When InCl (P213) is measured, the density is 4180 kg/m³ (298 K) and the cohesive energy is 2.95 eV per atom. When InCl (Pa-3) is calculated with r2SCAN+rVV10, the density is 4.53 g/cm³ and the cohesive energy is 2.94 eV/atom.
We ran r2SCAN on CuGa5O8 (F-43m, no. 216) and found that its density is 6.22 g/cm³, its energy above competing phases is 82 meV/atom and its cohesive energy is 4.76 eV/atom.
When HgZnSe2 (Pna21) is calculated with r2SCAN+rVV10, the density is 6.92 g/cm³, the energy above competing phases is 20 meV/atom and the cohesive energy is 2.48 eV/atom.
We ran r2SCAN+rVV10 on Ni12GaTe20Cl3 (P-3m1, no. 164) and found that its density is 6.71 g/cm³, its energy above competing phases is 35 meV/atom, its cohesive energy is 3.56 eV/atom and its states at Fermi level is 0.47 per eV per atom.
We ran PBEsol on Zr5In2B8 (P-6m2, no. 187) and found that its density is 6.76 g/cm³, its energy above competing phases is 38 meV/atom and its states at Fermi level is 0.31 per eV per atom.
We ran r2SCAN on Co3IrB4 (Pm) and found that its density is 10.37 g/cm³, its energy above competing phases is 59 meV/atom, its cohesive energy is 5.95 eV/atom and its states at Fermi level is 0.19 per eV per atom.
We ran r2SCAN on Ca4Y4Mn3SnNb4O24 (P1, no. 1) and found that its density is 5.16 g/cm³, its energy above competing phases is 71 meV/atom and its cohesive energy is 6.33 eV/atom.
Experiment gives CeNi5 (P6/mmm) a density of 8.75 g/cm³ (CaCu5 type, X-ray density from lattice constants). When CeNi5 (P6/mmm, no. 191) is calculated with r2SCAN, the density is 8.96 g/cm³, the energy above competing phases is -45 meV/atom, the cohesive energy is 4.84 eV/atom and the states at Fermi level is 0.83 per eV per atom.